Calculated properties

According to Vashishta (force field), coesite (SiO2) (under biaxial strain of -2% in the (100) plane) has an E(ε) − E(0) of 2.812 meV per atom and an average in-plane stress (σ_xx + σ_yy)/2 (tensile > 0) of -1.950 GPa.
According to MACE-MPA-0 (machine-learned potential), TaNb2Ru8Co (Cm, no. 8) (under biaxial strain of -1% in the (001) plane) has an E(ε) − E(0) of 4.389 meV per atom and an average in-plane stress (σ_xx + σ_yy)/2 (tensile > 0) of -4.899 GPa.